Simulation summary

hydroxylated α-cristobalite SiO2(101) with 4.9 single silanols per nm², reaction O-Hf(NEt2)3* + NH3 → O-Hf(NH2)(NEt2)2* + HNEt2 (co-reactant's ligand exchange; following O-H* + Hf(NEt2)4 → O-Hf(NEt2)3* + HNEt2; the grafted Hf is bonded to one O and one OH of the surface), periodic surface cell, 1.63 nm² by rev-vdW-DF2//r2SCAN+rVV10 (remark: not checked against measurements) → binding energy before reaction (negative if bound) -0.64 eV, reaction energy from separated reactants to separated products 0.29 eV, reaction energy from separated reactants to separated products, best site found -0.06 eV, reaction energy from separated reactants to adsorbed products, before desorption -0.04 eV, energy needed to release the adsorbed product into the gas phase 0.33 eV
Si(100)-(2×1), with one H on each dimer atom, etch step (*Si)2(*SiH)Si(CH3) + HF(g) → (*Si)2SiF(CH3) + *SiH2 (HF breaking the Si-Si dimer bond), 1.18 nm² cell by RPBE//r2SCAN+rVV10 (remark: not checked against measurements) → binding energy of the reactant to the surface (negative if bound) 0.01 eV, ΔE_rxn from isolated reactants to product -0.57 eV
(0001)-oriented beta-Si3N4 with surface concentrations of 6.0 NH2/nm2 and 6.0 NH/nm2, reaction N-SiH2(NEt2)* + NH2 → N-SiH(NEt2)* + NH3 (hydrogen abstraction by a radical; following N-H* + SiH2(NEt2)2 → N-SiH2(NEt2)* + HNEt2; the grafted Si is bonded to one NH of the surface), slab area 1.50 nm² per cell by HSE06-D3(BJ)//r2SCAN+rVV10 with a ωB97M-V cluster correction (remark: not checked against measurements; no other adsorption site was searched) → initial-state adsorption energy ΔE_ads (negative if energetically favourable) -0.23 eV
otherwise H-passivated 4H-SiC(000-1) surface with bilayer-high steps, reaction SiH2Cl2(g) → SiHCl2* + H* (dissociative adsorption; SiHCl2 goes to the Si atom and H to the C atom) at an atom of a step's edge and the lower terrace's nearest (bare Si and bare C), periodic surface cell, 2.62 nm² by RPBE//r2SCAN+rVV10 (remark: not checked against measurements) → binding energy before reaction (negative if bound) 0.17 eV, energy of reaction, from isolated reactants to product -2.68 eV